Simulation summary

Within HSE06+D3, 2H-CrS2 in P63/mmc (+5.4% shear strain between [11-20] and [0001]) is found to have a mean nearest-neighbour distance of 2.247 Å, a minimum first-shell distance around S of 2.247 Å and a first-shell S bond distance (max.) of 2.248 Å.
As1 Ga1 In5 P5 in P3m1 (+2% equibiaxial strain in (11-20), other strain components zero) was studied in DFT (r2SCAN), where its mean nearest-neighbour distance equals 2.544 Å, its minimum first-shell distance around As equals 2.616 Å and its first-shell As bond distance (max.) equals 2.676 Å.
Within DFT (r2SCAN), S1 Sc2 in P-3m1 (in the Sc2Se lattice) is found to have a mean nearest-neighbour distance of 2.624 Å and an average of the 6 shortest interatomic distances from the S site of 2.624 Å.
AsTe2 in C2/m (on the lattice of SbTe2) was studied in r2SCAN+D3(BJ), where its mean nearest-neighbour distance equals 2.680 Å and its average of the 5 shortest interatomic distances from the As site equals 2.925 Å.
rutile-type osmium dioxide (shear strain of +3.6% between the [110] and [001] directions) was studied in DFT (r2SCAN), where its mean nearest-neighbour distance equals 1.947 Å, its minimum first-shell distance around Os equals 1.946 Å and its first-shell Os bond distance (max.) equals 2.016 Å.
indium(III) oxide in C2/m (in the Sc2O3 lattice) was studied in DFT (r2SCAN), where its mean nearest-neighbour distance equals 2.077 Å and its mean radius of the first coordination shell around the indium site equals 2.162 Å.
Within r2SCAN+D3(BJ), Pt1 S1 Se1 in R-3m (shear strain of +3.6% between the [1-100] and [0001] directions) is found to have a mean nearest-neighbour distance of 2.435 Å, a minimum first-shell distance around S of 2.409 Å and a first-shell S bond distance (max.) of 2.412 Å.
Al7 Cu1 in P4/mmm (in the AgAl7 lattice) was studied in DFT (r2SCAN), where its mean nearest-neighbour distance equals 2.798 Å and its average of the 12 shortest interatomic distances from the Cu site equals 2.802 Å.
Within hybrid DFT (HSE06), BeHgMnSe3 in Imm2 (on the lattice of BeHgCdSe3) is found to have a mean nearest-neighbour distance of 2.468 Å and an average of the 4 shortest interatomic distances from the Mn site of 2.576 Å.
Within HSE06+D3, S in P3221 (+3.6% shear strain between [1-100] and [11-20]) is found to have a mean nearest-neighbour distance of 2.041 Å, a minimum first-shell distance around S of 2.038 Å and a first-shell S bond distance (max.) of 2.046 Å.
Within hybrid DFT (HSE06), Na2AgCl3 in Immm (+2% biaxial strain in the (001) plane, other dimensions held) is found to have a mean nearest-neighbour distance of 2.833 Å, a minimum first-shell distance around Cl of 2.830 Å and a first-shell Cl bond distance (max.) of 2.877 Å.
Within DFT (r2SCAN), Ca2GeO4 in Fddd (on the lattice of Sr2GeO4) is found to have a mean nearest-neighbour distance of 1.987 Å and an average of the 6 shortest interatomic distances from the Ca site of 2.522 Å.
Co1 Cu5 in P4/mmm (in the CoPt5 lattice) was studied in DFT (r2SCAN), where its mean nearest-neighbour distance equals 2.733 Å and its average of the 12 shortest interatomic distances from the Cu site equals 2.746 Å.
As1 Bi3 Ga1 In3 in R3m (in the In3GaAsSb3 lattice) was studied in DFT (r2SCAN), where its mean nearest-neighbour distance equals 2.696 Å and its average of the 4 shortest interatomic distances from the Bi site equals 2.782 Å.
Within DFT (r2SCAN), Ge2 Pb1 Si2 in R3m (in the SnGe2Si2 lattice) is found to have a mean nearest-neighbour distance of 2.428 Å and an average of the 4 shortest interatomic distances from the Pb site of 2.587 Å.
Within DFT (r2SCAN), Ni1 Ru3 Y2 in R-3m (in the Sc2Ru3Ni lattice) is found to have a mean nearest-neighbour distance of 2.684 Å and an average of the 16 shortest interatomic distances from the Y site of 3.012 Å.